Computed values

[a relaxation time of 10 fs in r2SCAN with spin-orbit coupling] Cs3Ag3Sb2 (R-3m), temperature: 600, doping: 20: peak power factor with electrons at 600 K for 10 fs = 28.1 μW/(cm K²), peak power factor with holes at 600 K for 10 fs = 23.8 μW/(cm K²)